Calculated properties

silicon, S-Ni pair (S_Si–Ni_i), charge +1, spin 1/2, about C1 symmetry, nucleus: Si with 1 Ni at 2.28 Å and 3 Si at 2.31 to 2.34 Å, 2.28 Å from the atom with the most spin / HSE06 (remark: the isotropic part lacks core polarization) / ²⁹Si A-tensor principal component of least magnitude -15.7 MHz / intermediate-magnitude principal value of the ²⁹Si hyperfine tensor -15.9 MHz / largest-magnitude principal value of the ²⁹Si hyperfine tensor -80.9 MHz
4H-silicon carbide, Ru interstitial (Ru_i), 4H polytype, charge +1, spin 1/2, about Cs symmetry, nucleus: Si with 4 C at 1.78 to 2.02 Å and 1 Ru at 2.14 Å, 2.14 Å from the atom with the most spin / HSE06 (remark: the isotropic part lacks core polarization) / ²⁹Si A-tensor principal component of least magnitude 1.89 MHz / intermediate-magnitude principal value of the ²⁹Si hyperfine tensor 3.16 MHz / largest-magnitude principal value of the ²⁹Si hyperfine tensor -17.0 MHz
zinc-blende SiGe in F-43m, Sn-vacancy pair (Sn_Ge–v_Si), an ordered alloy, charge 0, spin 1, about C3v symmetry, nucleus: Si with 4 Ge at 2.40 Å, 5.99 Å from the atom with the most spin, mean of 6 alike / HSE06 (remark: the ground state is unsure; probably depends on the cell's size; the isotropic part lacks core polarization) / ²⁹Si A-tensor principal component of least magnitude -0.55 MHz / intermediate-magnitude principal value of the ²⁹Si hyperfine tensor -0.57 MHz / largest-magnitude principal value of the ²⁹Si hyperfine tensor -2.90 MHz